Computed values

Calculations on a B-on-Si substitution adjacent to a P-on-Si substitution (BSi–PSi) in hafnium(IV) silicate (space group I4₁/amd, #141) (charge +1, spin 1/2, about Cs symmetry, nucleus: B with 4 O at 1.45 to 1.62 Å, part of the defect, 1.62 Å from the atom with the most spin) with HSE06 hybrid DFT yield a quadrupole coupling eQVzz/h of ¹¹B of 1.69 MHz, a field-gradient asymmetry η of 0.18, a net spin on the atom (in its Voronoi cell) of -0.014 electrons, a net s spin on the atom (in its PAW sphere) of -0.003 electrons and a net p spin on the atom (in its PAW sphere) of -0.012 electrons. Calculations on the reaction Si-Si + H2 → Si-H + H-Si of one molecule with one Si-Si bond in Si-rich hydrogenated amorphous silicon nitride (a-SiN:H, 13 at.% H, Si₅₂N₅₆H₁₆ supercell) (bond length 2.37 Å (site chosen for a low product energy), attacked Si bonded to 3 N and 1 Si, leaving Si bonded to 3 N and 1 Si, angles to the bond 98°, 98° and 117°) with PBE0-D3(BJ) on r²SCAN+rVV10 geometries (remark: the glass is a bond-switching model; the highest of 2 saddles) yield a computed gap of the cell at Γ (at the transition state) of 3.97 eV. Calculations on the gas-phase dissociative ionization e⁻ + SbCl2(NEt2) → SbCl2 + NEt2⁺ (rearranged) + 2 e⁻ with B2GP-PLYP-D3(BJ)//ωB97X-D3(BJ) (remark: not checked against measurements) yield a thermochemical threshold energy at 0 K of 7.51 eV. Calculations on an O atom (neighbours Ga at 1.82 Å (which has 4 O), Ga at 1.86 Å (4 O), Ga at 1.95 Å (6 O); 3.97 Å from the defect) at interstitial H (charge -1; as H on metal; nearest metals Ga at 1.5 Å, Ga at 2.5 Å, Ga at 2.8 Å, Ga at 3.2 Å and Ga at 3.4 Å) in amorphous Ga₂O₃ with r2SCAN meta-GGA (remark: not checked against measurements; a learned potential made the glass; usually not the lowest form at this charge; without the cell's charged background, about 0.2 eV higher per unit of positive charge; with the core hole its sign may differ) yield an initial-state O 1s binding-energy shift (relative to its element's mean in the defect-free film) of -0.57 eV and an initial-state O 1s binding-energy shift (relative to the same atom without the defect) of -0.80 eV.